{"compound": "trigonal Mo₂S₃Se", "space_group": "No. 156", "system": "N_S defect (site 2 of 3), 1 out of 12", "method": "PBE+D3(BJ)", "lattice constant a [Å]": 3.169, "lattice constant c [Å]": 12.13, "mean distance from the doped site to its 3 nearest neighbours [Å]": 2.009, "change in volume per atom [%]": -1.566}
{"compound": "trigonal Al₂RbKGe₂O₈", "space_group": "No. 143", "method": "DFT-PBE", "theoretical band gap [eV]": 3.73}
{"compound": "hexagonal ReB2", "space_group": "P63/mmc", "method": "DFT (LDA)", "density of states within about 0.4 eV of the Fermi level [states/eV per atom]": 0.224}
{"compound": "trigonal In₂PSb", "space_group": "No. 156", "system": "Hg_In defect (next to 1 P and 3 Sb), 1 out of 18", "method": "DFT-PBEsol", "density of states within about 0.4 eV of the Fermi level [states/eV per atom]": 0.113}
{"compound": "C49 titanium disilicide", "system": "neutral Hᵢ defect, 30-atom simulation cell", "method": "DFT-PBEsol", "density of states within about 0.4 eV of the Fermi level [states/eV per atom]": 0.301}
{"compound": "PtZrSn₂S₈", "system": "isolated sheet", "method": "RPBE", "remark": "doubtful: it includes the strain energy of another functional's geometry", "formation energy [eV per atom]": -0.57}
{"compound": "trigonal AlGa₂As₃ (11-20)", "space_group": "No. 156", "system": "4.1 Å thick film", "method": "DFT-PBE", "surface energy [J/m²]": 0.48}
{"compound": "rutile iridium oxide (001)", "system": "4.7 Å thick film", "method": "MACE-MPA-0 (machine-learned potential)", "surface energy [J/m²]": 2.08}